Computed values

rhombohedral AgSn2TeS3 (R-3m, no. 166) was studied in r2SCAN+rVV10, where its mean net atomic charge of Ag from Bader analysis equals 0.42 e, its mean net atomic charge of Sn from Bader analysis equals 1.36 e, its mean net atomic charge of Te from Bader analysis equals -0.50 e and its mean net atomic charge of S from Bader analysis equals -0.88 e.